Calculated properties

[r²SCANh] ThO(TeO3) in P21/m: calculated band gap = 4.22 eV
[HSE06] GaI3 in C2/m: calculated band gap = 3.15 eV
[r²SCAN+U] NaTl3VCl6 (sodium thallium vanadium chloride) in R-3m, #166: calculated band gap = 1.94 eV
[HSE06] InCl (indium chloride) in Fm-3m, #225: calculated band gap = 1.85 eV
[an optimally tuned hybrid with spin-orbit coupling] CdSO4 in Cmcm: calculated band gap = 6.89 eV
[HSE06] Sr2SbBr in R-3m: calculated band gap = 1.61 eV
[r²SCAN] Fe-Co compound FeCo3 in P4/mmm, #123: calculated band gap = 0.00 eV
[HSE06] Li2MnCrO4 in C2/c: calculated band gap = 3.36 eV
[r²SCAN+U+rVV10] Li2MoBr6 (lithium molybdenum bromide) in R-3, #148: calculated band gap = 0.53 eV
[HSE06] Ba3Pb4Te5Se2 in I4/mmm: calculated band gap = 1.52 eV
[DD-r²SCANH with spin-orbit coupling] Tl3VO4 (thallium vanadium oxide) in Imm2, #44: calculated band gap = 3.81 eV
[r²SCAN+U] KCuMn2O6 in C2/m: calculated band gap = 1.59 eV
[PBE] BaNdCuS3 in Cmcm (remark: 4f levels left out): calculated band gap = 1.14 eV
[HSE06] CsIrO4 (cesium iridium oxide) in Pnma, #62: calculated band gap = 1.88 eV
[HSE06] Bi3Sb (bismuth antimonide) in R3m, #160: calculated band gap = 0.00 eV
[r²SCAN+D4] AlCl5NP in P-1, #2: calculated band gap = 4.53 eV
[HSE06] witherite (BaCO3) in Pnma: calculated band gap = 6.29 eV
[HSE06] RbCuMnTe2 in I-4m2: calculated band gap = 2.45 eV
[r²SCAN] CaRu4B4 (calcium ruthenium boride) in P42/n, #86: calculated band gap = 0.00 eV
[r²SCAN] BC2N in P3m1, #156: calculated band gap = 4.58 eV [lab value: BC2N (phase not stated): band gap = 2.0 eV]
[PBE] TlBiTe2 in R-3m: calculated band gap = 0.41 eV
[HSE06] TlCu2GaSe4 in I-42m: calculated band gap = 0.28 eV
[r²SCAN] Rb3NaBe2F8 (rubidium sodium beryllium fluoride) in P-3m1, #164: calculated band gap = 7.77 eV
[r²SCAN+rVV10] Ba4Ni3C18 in P-3m1: calculated band gap = 0.00 eV